Simulation summary

Calculations on monoclinic In$_{2}$TiF$_{6}$ (C2/m) with r2SCAN+U+rVV10 yield an effective hole mass along a direction tilted 8° from the normal to the a–b plane of 0.56 m_0, a m$_{h}$ at 8° to [100] of 0.68 m_0 and an effective mass of holes in the b direction of 1.2 m_0.
With r2SCAN, we obtain for orthorhombic Cu$_{2}$SiS$_{3}$ (Fdd2) a hole mass parallel to the c-axis of 0.92 m_0, an effective mass of holes in the b direction of 1.3 m_0 and a hole mass along the a-axis of 1.3 m_0.
With r2SCAN+U, we obtain for monoclinic K$_{2}$SrUCl$_{8}$ (P2/m) a hole mass parallel to the c-axis of 24 m_0.
With r2SCAN+rVV10, we obtain for monoclinic NpH$_{2}$Br$_{8}$ (C2/m) an effective mass of holes in the b direction of 0.98 m_0, a m$_{h}$ at 6° to [100] of 3.8 m_0 and an effective hole mass along a direction tilted 6° from the normal to the a–b plane of 33 m_0.
Calculations on Rb2PrErTe4 (P2/m) with r2SCAN+rVV10 yield an effective mass of holes in the b direction of 0.39 m_0, a hole mass along the a-axis of 0.39 m_0 and an out-of-plane hole effective mass (⊥ ab) of 2.4 m_0.
Calculations on orthorhombic trifluorosulfonium tetrafluoroborate ((SF$_{3}$)(BF$_{4}$)) (Pnma) with r2SCAN+rVV10 yield an effective mass of holes in the b direction of 4.8 m_0.
With r2SCAN, we obtain for AlSnAsO6 (P-31c) a m$_{h}$ (∥ ab) of 14 m_0 and a hole mass parallel to the c-axis of 1.4 m_0.
With r2SCAN+rVV10, we obtain for hexagonal KCuTe (P$\bar{6}$m2) a m$_{h}$ (∥ ab) of 0.28 m_0 and a hole mass parallel to the c-axis of 5.8 m_0.
With r2SCAN+rVV10, we obtain for BaP3 (C2/m) an effective mass of holes in the b direction of 0.42 m_0, an effective mass of holes at 3° to the c-axis of 1.9 m_0 and an effective hole mass along a direction tilted 3° from the normal to the b–c plane of 3.0 m_0.
With r2SCAN+rVV10, we obtain for triclinic C$_{7}$H$_{12}$Ag$_{3}$N$_{3}$O$_{6}$S (P$\bar{1}$) an effective mass of holes in the b direction of 1.1 m_0 and a m$_{h}$ at 9° to [100] of 7.9 m_0.
With r2SCAN+rVV10, we obtain for orthorhombic NH$_{4}$PO$_{3}$ (P2$_{1}$2$_{1}$2$_{1}$) an effective mass of holes in the b direction of 9.5 m_0, a hole mass along the a-axis of 14 m_0 and a hole mass parallel to the c-axis of 41 m_0.
Calculations on tetragonal CsRbIn$_{2}$Br$_{8}$ (I$\bar{4}$) with r2SCAN+rVV10 yield a m$_{h}$ (∥ ab) of 3.4 m_0 and a hole mass parallel to the c-axis of 40 m_0.